DFT results

Cu2FeCrO4 (P-3m1) was studied in r2SCAN+U, where its field gradient Vzz (Cu) equals -8.13 ×10²¹ V/m², its field gradient's asymmetry (Cu) equals 0.00, its quadrupole coupling size (Cu) equals 43.3 MHz, its highest NQR line (Cu) equals 21.6 MHz, its field gradient Vzz (Fe) equals 2.61 ×10²¹ V/m² and its field gradient's asymmetry (Fe) equals 0.00.
Within r2SCAN+U, NaCa2PuBr8 (P2/m) is found to have a field gradient Vzz (Na) of -0.25 ×10²¹ V/m², a field gradient's asymmetry (Na) of 0.51, a quadrupole coupling size (Na) of 0.634 MHz, a highest NQR line (Na) of 0.330 MHz, a field gradient Vzz (Ca) of -0.67 ×10²¹ V/m² and a field gradient's asymmetry (Ca) of 0.45.
Within DFT (r2SCAN), VFe<sub>2</sub>Ni (P4/mmm) is found to have a field gradient Vzz (Ni) of -0.74 ×10²¹ V/m², a field gradient's asymmetry (Ni) of 0.00, a quadrupole coupling size (Ni) of 2.89 MHz and a highest NQR line (Ni) of 1.44 MHz.
Ba<sub>3</sub>YRhO<sub>6</sub> (R-3c) was studied in DFT (r2SCAN), where its field gradient Vzz (Ba) equals 11.8 ×10²¹ V/m², its field gradient's asymmetry (Ba) equals 0.45, its quadrupole coupling size (Ba) equals 67.2 MHz, its highest NQR line (Ba) equals 34.7 MHz, its field gradient Vzz (Y) equals -16.4 ×10²¹ V/m² and its field gradient's asymmetry (Y) equals 0.00.